We ran r²SCAN+U on EuAmZrVO<sub>6</sub> [Cm, #8] and found that its number of 5d electrons per europium atom in filled states is 0.9, its centre of gravity of the occupied Eu 5d states with respect to the Fermi energy is -5.04 eV, its number of 4f electrons per europium atom in filled states is 6.7, its centre of gravity of the occupied Eu 4f states with respect to the Fermi energy is -0.47 eV, its number of 6d electrons per americium atom in filled states is 1.0 and its centre of gravity of the occupied Am 6d states with respect to the Fermi energy is -5.17 eV. When K<sub>2</sub>CrS<sub>4</sub> [Pnma, #62] is calculated with r²SCAN+rVV10, the number of 3p electrons per potassium atom in filled states is 6.0, the normalized first moment of the occupied K 3p projected density of states about the VBM is -13.05 eV, the number of 3d electrons per chromium atom in filled states is 5.0, the normalized first moment of the occupied Cr 3d projected density of states about the VBM is -3.06 eV, the number of 3p electrons per sulfur atom in filled states is 4.6 and the normalized first moment of the occupied S 3p projected density of states about the VBM is -2.18 eV. We ran r²SCAN+rVV10 on TlCdBr<sub>2</sub>F [P2<sub>1</sub>/m, #11] and found that its number of 6s electrons per thallium atom in filled states is 1.9, its normalized first moment of the occupied Tl 6s projected density of states about the VBM is -2.47 eV, its number of 6p electrons per thallium atom in filled states is 0.5, its normalized first moment of the occupied Tl 6p projected density of states about the VBM is -2.24 eV, its number of 4d electrons per cadmium atom in filled states is 10 and its normalized first moment of the occupied Cd 4d projected density of states about the VBM is -7.04 eV. We ran r2SCAN on Rh<sub>2</sub>FeGa [P4/mmm, #123] and found that its number of 4d electrons per rhodium atom in filled states is 8.4, its centre of gravity of the occupied Rh 4d states with respect to the Fermi energy is -3.13 eV, its number of 3d electrons per iron atom in filled states is 6.4, its centre of gravity of the occupied Fe 3d states with respect to the Fermi energy is -4.08 eV, its number of 4s electrons per gallium atom in filled states is 1.1 and its centre of gravity of the occupied Ga 4s states with respect to the Fermi energy is -7.94 eV. When Fe4Ni5Zn [Pmmm] is calculated with r2SCAN, the number of 3d electrons per iron atom in filled states is 6.7, the centre of gravity of the occupied Fe 3d states with respect to the Fermi energy is -3.08 eV, the number of 3d electrons per nickel atom in filled states is 8.9, the centre of gravity of the occupied Ni 3d states with respect to the Fermi energy is -2.27 eV, the number of 3d electrons per zinc atom in filled states is 10 and the centre of gravity of the occupied Zn 3d states with respect to the Fermi energy is -7.57 eV. We ran r²SCAN+U+rVV10 on PaTiCl<sub>6</sub> [C2/m, #12] and found that its number of 6d electrons per protactinium atom in filled states is 2.1, its number of 5f electrons per protactinium atom in filled states is 1.8, its normalized first moment of the occupied Pa 5f projected density of states about the VBM is -1.51 eV, its number of 3d electrons per titanium atom in filled states is 2.6, its normalized first moment of the occupied Ti 3d projected density of states about the VBM is -1.80 eV and its number of 3p electrons per chlorine atom in filled states is 5.3. We ran r2SCAN on CaPdZn<sub>2</sub>Ge [Imm2, #44] and found that its number of 4d electrons per palladium atom in filled states is 9.5, its centre of gravity of the occupied Pd 4d states with respect to the Fermi energy is -3.22 eV, its number of 3d electrons per zinc atom in filled states is 10, its centre of gravity of the occupied Zn 3d states with respect to the Fermi energy is -7.47 eV, its number of 4s electrons per germanium atom in filled states is 1.7 and its centre of gravity of the occupied Ge 4s states with respect to the Fermi energy is -8.76 eV. When Ba<sub>3</sub>SiS<sub>5</sub> [Pnma, #62] is calculated with r²SCAN+rVV10, the number of 5p electrons per barium atom in filled states is 6.0, the normalized first moment of the occupied Ba 5p projected density of states about the VBM is -12.09 eV, the number of 3p electrons per silicon atom in filled states is 2.3, the number of 3p electrons per sulfur atom in filled states is 5.1 and the normalized first moment of the occupied S 3p projected density of states about the VBM is -1.93 eV. When Mg<sub>6</sub>PtIn<sub>3</sub> [Pnnm, #58] is calculated with r2SCAN, the number of 5d electrons per platinum atom in filled states is 9.5, the centre of gravity of the occupied Pt 5d states with respect to the Fermi energy is -3.43 eV, the number of 5s electrons per indium atom in filled states is 1.5, the centre of gravity of the occupied In 5s states with respect to the Fermi energy is -5.47 eV, the number of 5p electrons per indium atom in filled states is 3.0 and the centre of gravity of the occupied In 5p states with respect to the Fermi energy is -2.71 eV. When La<sub>2</sub>Rh<sub>4</sub>GaSn<sub>3</sub> [P-4m2, #115] is calculated with r2SCAN, the number of 4s electrons per gallium atom in filled states is 1.2, the centre of gravity of the occupied Ga 4s states with respect to the Fermi energy is -6.48 eV, the number of 4p electrons per gallium atom in filled states is 2.0, the centre of gravity of the occupied Ga 4p states with respect to the Fermi energy is -2.86 eV, the number of 5s electrons per tin atom in filled states is 1.3 and the centre of gravity of the occupied Sn 5s states with respect to the Fermi energy is -7.97 eV. When Hf2CoRhSb2 [Pm] is calculated with r2SCAN, the number of 5s electrons per antimony atom in filled states is 1.5, the normalized first moment of the occupied Sb 5s projected density of states about the VBM is -10.24 eV, the number of 5p electrons per antimony atom in filled states is 3.6 and the normalized first moment of the occupied Sb 5p projected density of states about the VBM is -3.66 eV. We ran r2SCAN on ScCoAs [P2<sub>1</sub>/m, #11] and found that its number of 3d electrons per scandium atom in filled states is 2.0, its centre of gravity of the occupied Sc 3d states with respect to the Fermi energy is -2.52 eV, its number of 3d electrons per cobalt atom in filled states is 7.9, its centre of gravity of the occupied Co 3d states with respect to the Fermi energy is -1.90 eV, its number of 4s electrons per arsenic atom in filled states is 1.5 and its centre of gravity of the occupied As 4s states with respect to the Fermi energy is -12.20 eV. We ran r²SCAN+rVV10 on Ag2GaTeSe4 [P1] and found that its number of 4d electrons per silver atom in filled states is 9.8, its centre of gravity of the occupied Ag 4d states with respect to the Fermi energy is -3.87 eV, its number of 4s electrons per gallium atom in filled states is 1.1, its centre of gravity of the occupied Ga 4s states with respect to the Fermi energy is -7.59 eV, its number of 4p electrons per gallium atom in filled states is 1.8 and its number of 5s electrons per tellurium atom in filled states is 1.9. When Cr<sub>4</sub>Mn<sub>2</sub>Ga<sub>3</sub>N<sub>3</sub> [C2/c, #15] is calculated with r2SCAN, the number of 3d electrons per chromium atom in filled states is 4.8, the centre of gravity of the occupied Cr 3d states with respect to the Fermi energy is -2.83 eV, the number of 3d electrons per manganese atom in filled states is 5.5, the centre of gravity of the occupied Mn 3d states with respect to the Fermi energy is -3.29 eV, the number of 4s electrons per gallium atom in filled states is 1.1 and the centre of gravity of the occupied Ga 4s states with respect to the Fermi energy is -6.93 eV. When La2MgPtO6 [R-3] is calculated with r2SCAN, the number of 5d electrons per lanthanum atom in filled states is 1.2, the normalized first moment of the occupied La 5d projected density of states about the VBM is -3.33 eV, the number of 4f electrons per lanthanum atom in filled states is 0.2, the normalized first moment of the occupied La 4f projected density of states about the VBM is -2.44 eV, the number of 5d electrons per platinum atom in filled states is 7.6 and the normalized first moment of the occupied Pt 5d projected density of states about the VBM is -3.77 eV. When TaNbO5 [Pnma] is calculated with r2SCAN, the number of 5d electrons per tantalum atom in filled states is 2.4, the normalized first moment of the occupied Ta 5d projected density of states about the VBM is -3.10 eV, the number of 4d electrons per niobium atom in filled states is 2.4, the normalized first moment of the occupied Nb 4d projected density of states about the VBM is -3.63 eV, the number of 2p electrons per oxygen atom in filled states is 4.8 and the normalized first moment of the occupied O 2p projected density of states about the VBM is -2.15 eV.